First-principles data

low quartz (SiO₂), defect pair of a C dopant on an O site and interstitial Na, lowest-energy structure taken separately for each charge
functional: DD-r²SCAN
remark: the supercell may bias an open shell's anisotropy; not checked against measurements
slope of the formation energy with tensile biaxial strain in the (001) plane (charge 0): -103 meV/%
slope of the formation energy with tensile strain under uniaxial stress along [100] (charge 0, minimum over orientations): -61 meV/%
slope of the formation energy with tensile strain under uniaxial stress along [100] (charge 0, maximum over orientations): -18 meV/%